r2SCAN predicts that the (0001) surface of ZrTaC2 (R-3m) (ending in half a plane of Zr over C) has a half the trace of the surface stress tensor (tensile positive) of 1.9 N/m.
r2SCAN predicts that the (101) surface of Rh3 Si2 Y1 (Imma) (top layer a half-occupied layer of Rh, then 2 Si) has a half the trace of the surface stress tensor (tensile positive) of 1.7 N/m.
r2SCAN predicts that the (001) surface of As1 Np1 Se1 (P2₁/m) (top layer Se, then Np) has a half the trace of the surface stress tensor (tensile positive) of 2.7 N/m.
r2SCAN gives the (110) surface of Ge1 Ta2 (I4/mcm) (top layer a half-occupied layer of Ge, then Ta) a half the trace of the surface stress tensor (tensile positive) of 4.6 N/m.
r2SCAN predicts that the (101̄1) surface of hexagonal close-packed Zn (top layer Zn, then Zn) has a half the trace of the surface stress tensor (tensile positive) of 2.3 N/m.
r2SCAN+U predicts that the (102) surface of BaYFe2O5 (P4/mmm) (ending in half a plane of O over O and O) has a half the trace of the surface stress tensor (tensile positive) of 1.4 N/m.
r2SCAN gives the (10-11) surface of CaMg2Ni9 (R-3m) (ending in half a plane of Ca over Ni) a half the trace of the surface stress tensor (tensile positive) of 1.5 N/m.
r2SCAN gives the (201̄) surface of Ag4 Ca3 In2 (C2/m) (top layer a half-occupied layer of Ca, then In) a half the trace of the surface stress tensor (tensile positive) of 0.8 N/m.